- rock-salt HfC [Fm-3m], (110) surface, 19.4 Å film: DFT (LDA) ⟨d$_{NN}$⟩ 2.246 angstrom, distance between the top and bottom atomic planes of the slab 17.68 angstrom, shortest interatomic distance d$_{min}$ 2.152 angstrom